{"compound": "wurtzite GaN", "space_group": "P63mc", "system": "Cd on Ga's site next to Mn on Ga's site, charge -1, spin 2, about Cs symmetry, nucleus: Ga with 4 N at 1.95 Å, 3.18 Å from the atom with the most spin, mean of 2 alike", "method": "hybrid DFT (HSE06)", "remark": "the isotropic part lacks core polarization", "⁶⁹Ga isotropic hyperfine coupling [MHz]": 9.91, "⁶⁹Ga anisotropic hyperfine parameter b (A∥ = a + 2b) [MHz]": 0.69}
{"compound": "β-Ga2O3", "space_group": "C2/m", "system": "Be on Ga's site next to a vacancy of Ga, charge -1, spin 1/2, on the Ga site with 4 O at a mean 1.84 Å and the Ga site with 6 O at a mean 2.00 Å, about C1 symmetry, nucleus: Ga with 5 O at 1.87 to 1.99 Å, part of the defect, 3.3 Å from the atom with the most spin", "method": "DD-PBE0 on HSE06 geometries", "remark": "this charge is never the stable one; the ground state is unsure; the isotropic part lacks core polarization", "⁶⁹Ga isotropic hyperfine coupling [MHz]": -4.02, "⁶⁹Ga anisotropic hyperfine parameter b (A∥ = a + 2b) [MHz]": 0.36}
{"compound": "GaAs", "system": "C_As-v_As complex, charge +1, spin 1/2, about Cs symmetry, nucleus: Ga with 1 C at 1.98 Å and 2 As at 2.46 Å, 4.74 Å from the atom with the most spin", "method": "r2SCAN on HSE06 geometries", "remark": "this charge is never the stable one; the isotropic part lacks core polarization; in a test radical the isotropic part was over 25% off the all-electron value", "⁶⁹Ga isotropic hyperfine coupling [MHz]": 31.7, "⁶⁹Ga anisotropic hyperfine parameter b (A∥ = a + 2b) [MHz]": 3.36}
{"compound": "GaP", "system": "Ga_P center, charge +1, spin 3/2, about Td symmetry, nucleus: Ga with 4 Ga at 2.54 to 2.56 Å, part of the defect and with the most spin", "method": "r2SCAN on HSE06 geometries", "remark": "the ground state is unsure; the isotropic part lacks core polarization; in a test radical the isotropic part was over 25% off the all-electron value", "⁶⁹Ga isotropic hyperfine coupling [MHz]": -170, "⁶⁹Ga anisotropic hyperfine parameter b (A∥ = a + 2b) [MHz]": 0.00}